According to r2SCAN+rVV10, a (101)-oriented Ta5Mn4Rh surface (P4/mmm) (11.8 Å thick) has a net magnetic moment of 0.37 μB per atom.
At the HSE06 level, a (110)-oriented Zr5VRu4 surface (P4/mmm) (9.1 Å thick) shows a net magnetic moment of 0.24 μB per atom.
According to PBEsol, a (001) slab of MnGaSn (t ≈ 12 Å, outermost Sn atoms replaced with Ge) has a net magnetic moment of 0.92 μB per atom.
At the HSE06 level, LuCrO4 (I41/amd) shows a net magnetic moment of 0.17 μB per atom.